Simulation summary

Al5In2 (space group No. 12); DFT (PBEsol); density of states N(E) averaged over approximately E_F ± 0.2 eV 0.397 states/eV per atom